1. NiAgCu₂ [I4̄m2], under uniaxial strain of +1.2% in the [110] direction: r2SCAN density of electronic states g(E) within roughly 0.2 eV on either side of the Fermi level 0.440 states/eV per atom, Fermi velocity averaged over the Fermi surface 6.046 10⁵ m/s, strain energy 0.616 meV/atom, σ_uniaxial (tensile > 0) 1.350 GPa
2. HgSnSe₃ [P3m1]: PBE+D3(BJ) density of electronic states g(E) within roughly 0.2 eV on either side of the Fermi level 0.517 states/eV per atom
3. LiZr₃Se₆ [P3̄m1]: PBE+D3(BJ) density of electronic states g(E) within roughly 0.2 eV on either side of the Fermi level 0.288 states/eV per atom
4. P₃Se₂S [P3̄m1]: PBEsol (remark: doubtful) density of electronic states g(E) within roughly 0.2 eV on either side of the Fermi level 0.510 states/eV per atom
5. Te [C2/m]: revTPSS (remark: doubtful) density of electronic states g(E) within roughly 0.2 eV on either side of the Fermi level 0.116 states/eV per atom
6. Cu₄Al₃ [C2/m]: LDA density of electronic states g(E) within roughly 0.2 eV on either side of the Fermi level 0.254 states/eV per atom
7. VPtNi [Imm2], under uniaxial strain of -1% in the [100] direction: PBE density of electronic states g(E) within roughly 0.2 eV on either side of the Fermi level 0.768 states/eV per atom, Fermi velocity averaged over the Fermi surface 3.781 10⁵ m/s, strain energy 1.104 meV/atom, σ_uniaxial (tensile > 0) -3.137 GPa
8. Ta₂TiC₃ [P3̄m1], (112̄0)-plane biaxial strain: -2.25%: PBE (remark: doubtful: the average over energy may be far from the value at the Fermi level itself, and can even change the other way) density of electronic states g(E) within roughly 0.2 eV on either side of the Fermi level 0.317 states/eV per atom
9. TiW₂Al [Fm3̄m]: PBE density of electronic states g(E) within roughly 0.2 eV on either side of the Fermi level 1.532 states/eV per atom, Fermi velocity averaged over the Fermi surface 2.691 10⁵ m/s
10. Fe₂PtNi [Cmmm], under uniaxial strain of -2% in the [001] direction: PBEsol density of electronic states g(E) within roughly 0.2 eV on either side of the Fermi level 0.631 states/eV per atom, Fermi velocity averaged over the Fermi surface 4.368 10⁵ m/s, spin polarization near EF -46.47 %, largest on-site spin moment 2.786 μB
11. rock-salt ScN, under uniaxial strain of -1.2% in the [110] direction: PBEsol density of electronic states g(E) within roughly 0.2 eV on either side of the Fermi level 0.030 states/eV per atom, strain energy 2.170 meV/atom, σ_uniaxial (tensile > 0) -4.968 GPa
12. WAs2 [I4/mmm]: PBE+D3(BJ) density of electronic states g(E) within roughly 0.2 eV on either side of the Fermi level 0.613 states/eV per atom
13. GeSc₂Se₂Te₂ [R3m]: r2SCAN density of electronic states g(E) within roughly 0.2 eV on either side of the Fermi level 0.194 states/eV per atom
14. TaWMo₆ [Pm], (001)-plane biaxial strain: +1%: AM05 density of electronic states g(E) within roughly 0.2 eV on either side of the Fermi level 0.539 states/eV per atom
15. Nb₂WCN₂ [Pm]: SCAN density of electronic states g(E) within roughly 0.2 eV on either side of the Fermi level 0.173 states/eV per atom
16. RhCu3 [Cmmm]: PBE density of electronic states g(E) within roughly 0.2 eV on either side of the Fermi level 0.713 states/eV per atom, Fermi velocity averaged over the Fermi surface 3.869 10⁵ m/s